HISS gives Fe2NiB2 (P4/mbm) a net moment of 1.12 μB/atom.
optB88-vdW gives FeCoNi6B4 (Amm2) a net moment of 0.24 μB/atom.
vdW-DF-cx gives WCo4Al (F-43m) (remark: doubtful) a net moment of 0.18 μB/atom.
DFT (r2SCAN) predicts that stannite copper cobalt tin selenide has a net moment of 0.37 μB/atom.
PBEsol+SOC gives MgErNi4 (F-43m) a net moment of 0.46 μB/atom.
SOGGA11 predicts that ScFeGe (I4/mmm) (in the ferromagnetic phase) has a net moment of 0.08 μB/atom.
DFT (PBEsol) predicts that Fe4SiGe3 (Cm) (AFM, alternating (010) planes) has a net moment of 0.00 μB/atom.
DFT (r2SCAN) gives RuCo3Ge3Si (R3) a net moment of 0.31 μB/atom.
DFT-LDA predicts that RhNi6Au (P4/mmm) has a net moment of 0.53 μB/atom.
DFT (r2SCAN) gives K2MoBr5I (I4mm) a net moment of 0.22 μB/atom.
DFT (PBEsol) predicts that U2PdC2 (I4/mmm) has a net moment of 0.50 μB/atom.
hybrid DFT (HSE06) predicts that CdCoC4N4Se4 (I-4) has a net moment of 0.21 μB/atom.
DFT (r2SCAN) predicts that Sb2CrO2S3 (I4/mmm) (in the ferromagnetic phase) has a net moment of 0.34 μB/atom.
DFT (PBEsol) gives Co3Pt (I4/mmm) a net moment of 1.38 μB/atom.
r2SCAN+D3(BJ) predicts that HfTiVTe6 (P3m1) ((0001) plane strained biaxially by -0.8%) has a net moment of 0.15 μB/atom.
DFT-LDA predicts that SrMnO3 (strontium manganese trioxide) (R-3c) (AFM, alternating (0001) planes) has a net moment of 0.00 μB/atom.
DFT-LDA gives Mn2Pd3 (I4/mmm) (up-up-down spin configuration) a net moment of 0.56 μB/atom.
rev-vdW-DF2+SOC gives VPt2S6 (P-3m1) a net moment of 0.12 μB/atom.
mTASK predicts that Mn2C (I4/mcm) (lattice fixed to that of Mn2B) has a net moment of 1.81 μB/atom.
mTASK gives C8H20AsLiO4 (C2/c) (at 6 GPa) a net moment of 0.06 μB/atom.
PBEsol+SOC gives Cu3Au-type Ni3In ([110], [001] shear strain component = +5.4%) a net moment of 0.18 μB/atom.
DFT-LDA predicts that MnRhPd6 (P4/mmm) (remark: doubtful) has a net moment of 0.00 μB/atom.
r2SCAN+rVV10 gives Sr2FeNbO6 (I4/m) (remark: not the ground state) a net moment of 0.50 μB/atom.
DFT (r2SCAN) gives Ca3CoNb2O9 (P-3m1) a net moment of 0.20 μB/atom.
hybrid DFT (HSE06) predicts that Fe2Ir2Co2GaSi (P-4m2) has a net moment of 1.36 μB/atom.
TM gives HfMn3Ga8 (P3m1) (pressure: 1.5 GPa) a net moment of 0.87 μB/atom.
hybrid DFT (HSE06) predicts that CmPt2 (Fd-3m) has a net moment of 2.37 μB/atom.
HSE06+D3(BJ) gives C30H15IN9 (P1) (pressure: 2 GPa) (remark: doubtful: a missing or small moment may come from starting with too little spin, or none) a net moment of 0.00 μB/atom.
vdW-DF-cx predicts that RbFeF6 (R-3) has a net moment of 0.38 μB/atom.
DFT (PBEsol) predicts that Sc4NiIn3 (P4/mmm) (spins ferromagnetic) has a net moment of 0.00 μB/atom.
rVV10 predicts that VSnTeS2Se (Cm) (on the lattice of NbSnTeS2Se) has a net moment of 0.14 μB/atom.
DFT (PBEsol) gives FePd2Au (P4/mmm) (spins up-up-down) a net moment of 0.29 μB/atom.